Computed values

| formula | symmetry | system | theory | remark | formation energy E_f [eV] |
|---|---|---|---|---|---|
| β-ZrSi | Cmcm | neutral O interstitial, 24-atom cell, Zr-rich | DFT-PBE | - | -2.0 |
| rhombohedral CrCl3 | - | neutral Cl-site vacancy (V_{Cl}), Cl-rich limit, 32-atom supercell | DFT (LDA) | doubtful: it includes the strain energy of another functional's geometry | 3.0 |
| ordered Zr0.25Ti0.75N | Pm-3m | neutral Ti-on-Zr antisite (Ti_{Zr}), 32-atom supercell, elemental reference states | LAK | doubtful: it includes the strain energy of another functional's geometry | -0.7 |
| rock-salt ZrN | Fm-3m | neutral Zr vacancy, 32-atom cell, Zr-rich | DFT-PBE | - | 3.0 |
| InAl3N4 | P3m1 | neutral Al-on-In antisite, 32-atom cell, from the pure elements | PBE+D3(BJ) | doubtful: it includes the strain energy of another functional's geometry | -3.4 |
| WMoS4 | P-6m2 | neutral Mo vacancy, 24-atom cell, from the pure elements | PBE+rVV10L | doubtful: it includes the strain energy of another functional's geometry | 6.7 |
| WMoSe3Te | P3m1 | neutral W-on-Te antisite (W_{Te}), 24-atom supercell, elemental reference states | MS2 | doubtful: it includes the strain energy of another functional's geometry | 5.0 |
| W3S5Se | - | neutral W-site vacancy (V_{W}) (next to 5 S and 1 Se) in a sheet, 27-atom supercell, elemental reference states | PET-OMat-S+D3(BJ) (machine-learned potential) | - | 5.7 |